When a neutral tantalum vacancy (VTa) in TaIrSi (Pnma) (24-atom cell, from the pure elements) is calculated with MACE-MPA-0 (machine-learned potential), the E_form is 2.39 eV.
We ran r²SCAN+SOC on a neutral tungsten vacancy (VW) in ZnWF6 (R-3) (32-atom cell, from the pure elements) and found that its E_form is 2.24 eV.
We ran r²SCAN+D3(BJ)+SOC on a neutral Si vacancy in A15 W3Si (Pm-3n) (32-atom cell, Si-rich) and found that its E_form is 3.16 eV.
When a neutral tin vacancy (VSn) (site 2 of 3) in Sn3Ge13 (Cm) (32-atom cell, Sn-rich) is calculated with HSE06 hybrid DFT (remark: doubtful: it includes the strain energy of another functional's geometry), the E_form is 2.08 eV.